Computed values

## Ni2PdTe6 [P-31m]
r2SCAN+rVV10 results
average net Bader charge per Ni atom: 0.09 e
average net Bader charge per Pd atom: -0.19 e
average net Bader charge per Te atom: 0.00 e